Simulation summary

r2SCAN meta-GGA run on V2MnFe in P4/mmm finished: magnetisation = 0.22 T, spin polarisation at Fermi level = 50 %
r2SCAN meta-GGA run on orthorhombic Nb₁₂AuGa₃ in Pmmm finished: magnetisation = 0.037 T, spin polarisation at Fermi level = 2 %
r²SCAN+rVV10 run on monoclinic VTeSe₄ in C2/m finished: magnetisation = 0.087 T, spin polarisation at Fermi level = 37 %
r2SCAN meta-GGA run on trigonal Cs₃KZn₂F₉ in P3̄m1 finished: magnetisation = 0.046 T, spin polarisation at Fermi level = -100 %